| crystal | space group | case | observed | theory | remark | result |
|---|---|---|---|---|---|---|
| TiO2(B) | C2/m | +0.8% biaxial strain in the (001) plane | unstrained TiO2 (anatase, I41/amd): electron mass 1 m_e (single crystal) | GFN1-xTB (tight binding) | doubtful | CBM effective mass 2.55 m0 |
| Sn₄Ge₇Si | P3m1 | - | - | PET-OMAD-S (machine-learned potential) | without LO-TO splitting | ω_max(Γ) 352 1/cm |
| Ga₂GeSiO₇ | Cm | - | - | PBE+D3(BJ) | - | calculated min. direct gap 2.875 eV |
| SnGeSTe | R3m | - | - | PET-OMat-S (machine-learned potential) | - | B_0 30 GPa |
| PbNiGd | Pnma | - | - | PBE+U | - | volume 21.9 Å^3/atom |
| WMg₂B₆ | P6/mmm | +2% biaxial strain in the (0001) plane, other dimensions held | - | GGA-PBEsol | - | calculated electronic band gap 0.00 eV |
| TiB₂ | P6/mmm | on the lattice of HfB2 | - | GGA-PBE | - | in-plane ρ_0 × λ (⊥ c) 23.59 10⁻¹⁶ Ω m²; ρλ along the c-axis 27.40 10⁻¹⁶ Ω m² |
| W₃C | Pnma | on the lattice of Cr3C | - | WC | - | D(E) averaged from about 0.4 eV below to about 0.4 eV above E_F 0.390 states/eV per atom |
| InAl3O6 | Cm | - | - | RPBE | - | CBM effective mass 0.35 m0 |
| stannite CoCu₂SiS₄ | - | - | - | GGA-PBEsol | - | magnetization M 0.00 μB per atom |
| rock-salt NbC | Fm-3m | -3% biaxial strain in the (111) plane | unstrained NbC (Fm-3m): zone-centre TO phonon 17 THz, or 567 cm⁻¹ (zone-centre optical mode, TO and LO not distinguished) | MACE-MPA-0 (machine-learned potential) | without LO-TO splitting | ω_max(Γ) 476 1/cm |
| ZnPbMg₂Te₄ | R3m | - | - | GGA-PBE | doubtful | CBM effective mass 0.55 m0 |
| tetragonal HfO₂ | - | - | HfO2 (monoclinic, P21/c): formation enthalpy -1144.7 kJ/mol, or -3.9547 eV/atom (298 K) | MS2 | - | enthalpy of formation -3.49 eV per atom |
| InMn₂CuTe₄ | I-42m | - | - | PBEsol+U | - | magnetization M 0.00 μB per atom |
| WMoN2 | P3m1 | +1.5% biaxial strain in the (0001) plane, other dimensions held | - | GGA-PBE | doubtful | strain energy E_s 9.992 meV/atom |
| InH₂Cl | P6/mmm | - | - | GGA-PBE | - | calculated density 4.057 g/cm^3; ⟨d_NN⟩ 2.262 angstrom; cell parameter a 3.737 angstrom; c 5.155 angstrom; average distance from the In site to its 6 nearest neighbors 2.157 angstrom |